Computed values

Formula; Space group; System; Theory; Remark; ν_res, lowest resonant scattering frequency of phonons, sharp or broad, from phase shifts [THz]
β-silicon nitride; -; P_N, Wyckoff 6h N site, charge state -2, off-centre P; HSE06 (partly with r²SCAN force constants) + T-matrix; "not checked against measurements; the defect's scattering is probably a little low; a charged defect's resonance can depend on the cell's size; this method makes the pure crystal's conductivity far too high"; 4.6
B1 magnesium oxide; -; Ge_Mg, neutral charge state; HSE06 (partly with r²SCAN force constants) + T-matrix; not checked against measurements; 4.4
4H-silicon carbide; -; Oᵢ, 4H phase, charge q = 0; r²SCAN + T-matrix; "not checked against measurements; rough, as an atom is too loosely held to be harmonic; its structure depends on the supercell's size"; 2.6
monoclinic gallium oxide; -; vacancy on O's site, 3-fold O site (2 Ga_oct neighbors), q = 0; HSE06 (partly with r²SCAN force constants) + T-matrix; "not checked against measurements; a lower structure may have been missed; this charge state may not be the stable one"; 1.3
bixbyite In2O3; Ia-3; interstitial Al, charge +3; r²SCAN + T-matrix; "not checked against measurements; the defect's scattering is probably a little low; a charged defect's resonance can depend on the cell's size"; 1.9
C (carbon); Fd-3m, no. 227; Sb_C, charge state q = 0, spin S = 1/2; r²SCAN + T-matrix; "not checked against measurements; leaves out scattering by the defect's spin or reorientation; rough, as its electronic state depends on the k-points; the force constants are rough; sensitive to a small gap between the defect's levels"; 5.4
zinc-blende gallium arsenide; -; Al_Ga, neutral charge state; PBEsol (partly with r²SCAN force constants) + T-matrix; not checked against measurements; 3.2
cubic boron arsenide; -; Y_B, neutral charge state, relaxed off-site Y, interstitial-vacancy-like configuration; HSE06 (partly with r²SCAN force constants) + T-matrix; "not checked against measurements; from a small supercell, whose images affect the defect strongly"; 2.7
zinc-blende GeSi; F-43m, no. 216; W_Ge, ordered approximant, net defect charge -2 e; PBEsol (partly with r²SCAN force constants) + T-matrix; "not checked against measurements; from a small supercell, whose images affect the defect strongly; the real, disordered material conducts heat much less well"; 2.1
alpha-alumina; -; Co_Al, charge state -1, 3 unpaired electrons; PBEsol (partly with r²SCAN force constants) + T-matrix; "not checked against measurements; the defect's scattering is probably a little low; a charged defect's resonance can depend on the cell's size; leaves out scattering by the defect's spin or reorientation"; 5.2
germanium-I; -; B_Ge, q = -1; HSE06 (partly with r²SCAN force constants) + T-matrix; "not checked against measurements; from a small supercell, whose images affect the defect strongly"; 3.9
ZB indium arsenide; -; H_As, q = +2, H displaced from the lattice site on relaxation, similar to a vacancy–interstitial complex; HSE06 (partly with r²SCAN force constants) + T-matrix; "not checked against measurements; the defect's scattering is probably a little low; a charged defect's resonance can depend on the cell's size"; 1.1
wurtzite AlN; P63mc; As on N's site, neutral; r²SCAN + T-matrix; not checked against measurements; 4.0
zinc-blende indium phosphide; F-43m, no. 216; Mgᵢ, q = +2; r²SCAN + T-matrix; "not checked against measurements; the defect's scattering is probably a little low; a charged defect's resonance can depend on the cell's size"; 2.9
monoclinic hafnium oxide; -; P_O, 3-fold O site, q = +1, relaxed to an off-site P_i–V_O-like geometry; r²SCAN + T-matrix; "not checked against measurements; the defect's scattering is probably a little low; a charged defect's resonance can depend on the cell's size; the host's anharmonic force constants fit less well than usual"; 6.1
c-silicon; -; C_Si, neutral charge state; r²SCAN + T-matrix; not checked against measurements; 7.1
B3 aluminum arsenide; -; La_Al, neutral charge state; r²SCAN + T-matrix; not checked against measurements; 1.0
wurtzite zinc oxide; -; Pb_Zn, neutral charge state; PBEsol (partly with r²SCAN force constants) + T-matrix; not checked against measurements; 1.3
ZnInGaO₄ (indium gallium zinc oxide); R3m, no. 160; Li_In, ordered approximant, net defect charge -2 e; r²SCAN + T-matrix; "not checked against measurements; the defect's scattering is probably a little low; a charged defect's resonance can depend on the cell's size; the real, disordered material conducts heat much less well; rough, as an atom is too loosely held to be harmonic"; 4.1
wurtzite indium nitride; -; vacancy on N's site, q = +1; HSE06 (partly with r²SCAN force constants) + T-matrix; "not checked against measurements; the defect's scattering is probably a little low; a charged defect's resonance can depend on the cell's size; a lower structure may have been missed; this charge state may not be the stable one"; 1.5
BN (boron nitride); F-43m, no. 216; Naᵢ, q = +1; PBEsol (partly with r²SCAN force constants) + T-matrix; "not checked against measurements; the defect's scattering is probably a little low; a charged defect's resonance can depend on the cell's size"; 10
α-gallium nitride; -; Al_Ga, neutral charge state; r²SCAN + T-matrix; not checked against measurements; 7.5
rutile tin dioxide; -; Mg_Sn, q = -2; PBEsol (partly with r²SCAN force constants) + T-matrix; "not checked against measurements; the defect's scattering is probably a little low; a charged defect's resonance can depend on the cell's size"; 4.4
cubic boron phosphide; -; Mo_B, charge state +1, 2 unpaired electrons; PBEsol (partly with r²SCAN force constants) + T-matrix; "not checked against measurements; leaves out scattering by the defect's spin or reorientation; from a small supercell, whose images affect the defect strongly"; 2.8